Calculated properties

| compound | case | method | remark | result |
|---|---|---|---|---|
| a free-standing (-111) film of 8 cation layers cut from monoclinic (P21/c) HfO2 | bare | one-shot HSE06 on r2SCAN+rVV10 orbitals and geometries | not checked against measurements; the k-mesh can miss a band edge | electron affinity from the bulk CBM, averaged over both surfaces 2.27 eV |
| polar o-phase (Pca21) ZrO2 (100) film with 6 layers of metal ions and vacuum on both sides | polar axis c, with 2 H2O taken up on each face per 26 Å² cell | one-shot HSE06 on r2SCAN+rVV10 orbitals and geometries | not checked against measurements; sensitive to the arrangement of H; the k-mesh can miss a band edge | electron affinity from the bulk CBM, averaged over both surfaces 1.43 eV |
| free-standing (001) slab of monoclinic (P21/c) Hf0.5Zr0.5O2 with 6 cation layers | Hf and Zr in alternate planes, 2×1 cell, bare | one-shot HSE06 on r2SCAN+rVV10 orbitals and geometries | not checked against measurements; the k-mesh can miss a band edge | EA (bulk band edge, higher-vacuum-level surface) 3.50 eV; electron affinity from the bulk CBM at the surface with the lower vacuum level 3.02 eV |